Calculated properties

Task: estimate the GGA-PBEsol result for orthorhombic Nb₅Si (space group Cmmm) (fixed Nb₅Ga cell) (remark: without LO-TO splitting).
Answer: highest optical phonon frequency at Γ 279 cm-1

Task: estimate the r²SCAN result for cubic Sr₂RuAlO₆ (space group Fm3̄m) ((001) biaxial strain, ε_∥ = +1.5%, ε_⊥ = 0) (remark: not the ground state; without LO-TO splitting).
Answer: highest optical phonon frequency at Γ 787 cm-1

Task: estimate the GGA-PBEsol result for monoclinic Na₂TlInI₄ (space group P2/m) (remark: without LO-TO splitting).
Answer: highest optical phonon frequency at Γ 135 cm-1

Task: estimate the SevenNet-l3i5 (machine-learned potential) result for rhombohedral In₃Al₂AsSb₄ (space group R3m) (-1.5% biaxial strain parallel to (0001)) (remark: without LO-TO splitting).
Answer: highest optical phonon frequency at Γ 324 cm-1